First-principles data

## C$_6$H$_6$N$_4$O$_8$ in P$\bar{1}$
r2SCAN+rVV10 results
distance to the next valence band: 0.13 eV

## Na$_3$TlRh$_2$O$_6$ in C2/m
r2SCAN meta-GGA results
distance to the next valence band: 0.02 eV

## Tb$_2$SiI$_2$ in P$\bar{3}$m1
r2SCAN+rVV10 results
distance to the next valence band: 0.00 eV

## K$_2$ZrI$_6$ in R$\bar{3}$
r2SCAN+rVV10 results
distance to the next valence band: 0.05 eV

## (C$_3$H$_6$O)(Br$_2$) in C2/c
r2SCAN+rVV10 results
distance to the next valence band: 0.04 eV

## K2HgPt(CN)6·2H2O in P21/c
r2SCAN+rVV10 results
distance to the next valence band: 0.00 eV

## MgAl2SiN4 in I-42m
r2SCAN meta-GGA results
distance to the next valence band: 0.21 eV

## Ti(CO3)2 in P21/c
r2SCAN meta-GGA results
distance to the next valence band: 0.07 eV